Formula & Case & Functional & Remark & Log10 of the uptake rate on Ru(0001) over that on HfO2 (150 °C) & Log10 of the uptake rate on Ru(0001) over that on HfO2 (250 °C) & Log10 of the uptake rate on Ru(0001) over that on HfO2 (350 °C) \\
\hline
Ru(0001) (clean) vs. a-HfO$_2$ (6.7 OH nm⁻²) & initial uptake of tetrakis(dimethylamido)hafnium with no inhibitor, p$_{precursor}$ = 10 Pa & transition-state theory on optB88-vdW//r2SCAN+rVV10 (no better than guessing on published processes) & r2SCAN+rVV10 missed its lab check on sticking probabilities; first steps on ideal surfaces, not a film's selectivity; one patch of a glass that a learned potential made; this approach missed its lab check on selectivity; uptake on Ru(0001) may be too high & 0.0 & 0.0 & 0.0 \\